First-principles data

1. BaCd2F6 [Immm]: DFT-r2SCAN electron effective mass m* 0.48 m₀
2. KNaMg$_{2}$Bi$_{2}$ [P4mm, tetragonal]: DFT-PBEsol (remark: without LO-TO splitting) highest optical phonon frequency at Γ 254 1/cm
3. ZrTiSnSe$_{6}$ [P3m1, trigonal], +1.5% uniaxial strain parallel to [0001]: r²SCAN+D3(BJ) cell volume per atom 24.9 Å3/atom
4. Rh$_{2}$CdPb$_{3}$ [Fmmm, orthorhombic]: DFT-PBEsol cell volume per atom 22.9 Å3/atom
5. Al$_{4}$BNP$_{4}$ [R3m, rhombohedral]: mBEEF cell volume per atom 16.4 Å3/atom
6. Li$_{2}$Ag$_{2}$TiS$_{4}$ [I$\bar{4}$2m, tetragonal]: DFT-r2SCAN formation energy per atom -1.09 eV atom⁻¹
7. EuLiSF [P4/nmm, tetragonal]: SevenNet-l3i5 (machine-learned potential) formation energy per atom -2.45 eV atom⁻¹
8. hexagonal niobium diboride: DFT (LDA) near-Fermi-level density of states (DOS, window half-width ≈ 0.4 eV) 0.345 states/eV per atom
9. RaAuSF [P4/nmm, tetragonal]: DFT-r2SCAN electron effective mass m* 0.28 m₀
10. Li$_{2}$AcAlTeSe$_{2}$S [P1, triclinic]: DFT-PBEsol hole effective mass (harmonic mean over directions) 0.588 m₀, Voigt–Reuss–Hill shear modulus 22.93 GPa, Hill-averaged Young's modulus 58.84 GPa, max. Γ phonon freq. (computed cell) 423.4 1/cm, mixing enthalpy with respect to Cm Li$_{2}$AcAlSe$_{3}$S and Cm Li$_{2}$AcAlTe$_{3}$S 6.469 meV per atom, ν (Hill average) 0.283
11. Y$_{2}$SbTe [C2/m, monoclinic]: DFT-HSE06 near-Fermi-level density of states (DOS, window half-width ≈ 0.4 eV) 0.357 states/eV per atom
12. Cr$_{2}$MoRh$_{6}$Pt$_{3}$ [C2/m, monoclinic]: DFT-r2SCAN mean interatomic distance between chromium and its 12 nearest neighbouring atoms 2.715 Å, mean interatomic distance between molybdenum and its 12 nearest neighbouring atoms 2.709 Å